Simulation summary

[DFT-r2SCAN] Ba2ZrSnO6 in Fm-3m: formation energy referenced to the I4/mcm phases of BaZrO3 and BaSnO3 = -25.56 meV atom⁻¹